Simulation summary

optB88-vdW//rev-vdW-DF2 gives the surface reaction SiH2F_ads → SiH2_ads + F_ads on C54-type TiSi2(131) terminated by both Si and Ti atoms (axis convention a < b < c) (remark: the same calculation in rev-vdW-DF2 missed its lab check) an intrinsic activation energy of the surface step, from the adsorbed reactant of 0.03 eV.

RPBE//r2SCAN+rVV10 predicts that the etch step (*Si)3Si• + HCl(g) → (*Si)3SiCl + H(g) (the dangling bond taking Cl from HCl) on F-terminated Si(111) with one F per top-layer Si atom (1.15 nm² surface cell) (remark: not checked against measurements) has a reactant adsorption energy before reaction (negative means binding) of 0.01 eV, a net reaction energy including product desorption, relative to the separated reactants of 0.68 eV, a reaction energy from the separated reactants to the adsorbed products, before desorption of 0.70 eV and an energy change on desorption of the gaseous product of -0.02 eV.

DFT-PBEsol predicts that a 6-atom Mo cluster on Ag(111) (lowest form found, unreacted with the surface) (remark: the same calculation in r2SCAN+rVV10 missed its lab check; rests on an intact structure that is metastable against reacting with the surface) has an average adatom–adatom binding energy per atom of the cluster, isolated-adatom reference (positive = attractive) of 2.60 eV, an E_detach (one atom to an isolated adatom) of 3.30 eV, an energy per atom relative to the bulk metal of 2.28 eV, an E_b/n relative to isolated gas-phase atoms (positive = bound) of 4.84 eV, an E_4 + E_2 − E_N (adsorbed clusters, N the total number of atoms) of 2.38 eV and an E_3 + E_3 − E_N (adsorbed clusters, N the total number of atoms) of 2.47 eV.

r2SCAN ΔSCF predicts that a Zn atom (neighbours O at 1.94, 1.97, 1.98 and 2.11 Å; nearest metal Zn at 2.80 Å; 2.64 Å from the defect) at an O vacancy (charge +2; the missing O was bonded to 2 In and 2 Zn; nearest metals In at 2.1 Å, Zn at 2.6 Å, Zn at 2.6 Å, In at 2.7 Å and Zn at 3.2 Å) in amorphous InZnO_x (In/Zn = 1/3) (remark: not checked against measurements; a learned potential made the glass; includes a lasting rearrangement of the glass; without the cell's charged background, about 0.2 eV higher per unit of positive charge) has a Zn 2p binding energy relative to the average for zinc in the defect-free film of 0.36 eV.

r2SCAN-D4/SMD//B3LYP-D4 with 12 explicit outer waters gives the reaction of [Ti(OH)4(H2O)2] with C6H6O2 in water to give [Ti(C6H4O2)(OH)2(H2O)2] and 2 H2O (ligand, in any protonation state: catecholate) (remark: not checked against measurements, and ωB97M-V/SMD's mean absolute error on binding constants is 1.8 log units) a log K value for the reaction at 25 °C of 7.6.

HSE06 (partly with r2SCAN force constants) + T-matrix and Boltzmann transport gives Fe on Ga's site in beta-Ga2O3 (C2/m) (octahedral Ga site, charge +2, 3 unpaired electrons, no free-carrier scattering, 1e20 defects/cm³, averaged over directions) (remark: the same calculation in r2SCAN missed its lab check on dopants that give free carriers; the defect's scattering is probably a little low; leaves out scattering by the defect's spin or reorientation; the change in the bonds probably reaches beyond the atoms calculated) a κ_L (300 K, defect IFC perturbation only) of 14.5 W m⁻¹ K⁻¹.

r2SCAN+rVV10 gives a capacitor at V = 0 (film: wurtzite GaN (0001), both electrodes: TiN (111) with N termination) (8 cation monolayers, rocksalt TiN epitaxially strained to the film, atomically sharp interfaces, monodomain, layers counted along P) (remark: not checked against measurements; the electrode is strained by up to 6.6%; an electrode reconstructed) an out-of-plane polar offset Δz(cation–anion) at cation plane 7 of 0.63 Å and an out-of-plane polar offset Δz(cation–anion) at cation plane 8 of 0.63 Å.

HSE06-D3(BJ)//r2SCAN+rVV10 gives the reaction O-H* + HfCp(NMe2)3 → O-Hf(C5H5)(NMe2)2* + HNMe2 (HfCp(NMe2)3 = (cyclopentadienyl)tris(dimethylamido)hafnium) at a full inhibitor layer of aniline (bound by aniline + OH* → C6H6N* + H2O; 4.2 per nm²) on amorphous HfO2 with 6.7 OH per 100 Å² of surface (1.19 nm² supercell) (remark: not checked against measurements; a surface atom is drawn up, over an unknown barrier; an unconfirmed saddle; one patch of a glass that a learned potential made) an apparent activation energy relative to the separated reactants of 1.73 eV, an activation energy from the adsorbed state of 2.52 eV and a ΔE_TS = E_TS(with inhibitor) − E_TS(without inhibitor), best site on each surface of 3.48 eV.

DFT-HSE06 predicts that a B substitutional on Si adjacent to a Sn substitutional on Si in quartz (SiO2) (P3_221) (charge 0, spin 1/2, about C1 symmetry, nucleus: O with 2 Si at 1.60 to 1.61 Å, 4.34 Å from the atom with the most spin) has a ¹⁷O isotropic hyperfine coupling constant of -0.97 MHz, a ¹⁷O dipolar hyperfine coupling T (A∥ = a_iso + 2T) of -3.11 MHz, an eQV_zz/h at the ¹⁷O nucleus of -5.66 MHz, a η_EFG of 0.21, a Voronoi atomic spin population ρ of 0.016 electrons and a site-projected net spin of p character (PAW sphere) of 0.014 electrons.

rev-vdW-DF2 on r2SCAN+rVV10 geometries predicts that one He atom in amorphous sp²-BN (lowest-energy site in one cell, centered 3.08 Å from the nearest atom of the pristine glass, shortest contact He–B 3.08 Å) (remark: not checked against measurements; the glass is a bond-switching model) has an E(host + dissolved gas) − E(host) − E(free gas) of -0.07 eV.

r2SCAN with half a core hole predicts that an O atom (neighbours Ga at 1.86 Å (which has 4 O), Zn at 1.99 Å (4 O), Zn at 1.99 Å (4 O), In at 2.24 Å (6 O)) in amorphous In-Ga-Zn oxide (In:Ga:Zn = 5:1:6) (defect-free, quenched sample 3, 1 eV broadening, energy scale calibrated to ZnO's measured peak) (remark: such values missed their lab check; a learned potential made the glass) has an O K-edge onset energy (σ = 0.25 Mb) of 532.06 eV, an E_centroid (O K-edge XAS, 528–548 eV) of 539.10 eV, a 1st peak energy in O K-XANES (of 4 peaks) of 533.8 eV, an O K-edge photoabsorption peak location (no. 2 of 4) of 537.4 eV, an O K-edge XAS peak energy E_peak (3rd of 4) of 543.8 eV and a photon energy of the 4th of 4 absorption maxima at the oxygen K edge of 547.3 eV.

RPBE//rev-vdW-DF2 predicts that Mo(CH2CHCH2)(CO)(a) → Mo(CO)(a) + CH2CHCH2(a) on the molybdenum (110) surface (remark: this method puts whole depositions too far uphill) has a ΔE_r (each adsorbed species calculated separately) of 0.35 eV.

DFT (LDA) gives B1-phase AlN with Yb occupying 16.7% of cation sites (0 GPa, Al40Yb8N48 quasirandom supercell, single configuration) (remark: not checked against measurements) a unit-cell dimension a of 4.170 Å.

DFT-r2SCAN gives wurtzite AlN with 33.3% In on the cation sublattice ((0001) film, -3% biaxial strain, one Al32In16N48 SQS) (remark: the same calculation in r2SCAN+rVV10 missed its lab check) an ε_xx^∞ (x ⊥ c) of 4.89 and a high-frequency dielectric constant parallel to the c axis of 5.24.

ωB97X-D3(BJ) predicts that gaseous SiF4(NH3) (name: amminetetrafluorosilicon) has a zero-point energy of 1.422 eV.

HSE06 on r2SCAN geometries predicts that a Ga atom (bonded to 4 O; to 5 O without the defect; 3.31 Å from the defect) at an O vacancy holding one H (charge +1; as H on metal; the missing O was bonded to 1 In, 1 Ga and 2 Zn; nearest metals Zn at 1.7 Å, Zn at 1.8 Å, Ga at 2.1 Å, In at 3.0 Å and Zn at 3.2 Å) in a-InGaZnO4 (cooling rate 3 K/ps) (remark: such values missed their lab check; a learned potential made the glass; includes a lasting rearrangement of the glass) has a C_Q (e²qQ/h) of ⁷¹Ga of 14.5 MHz.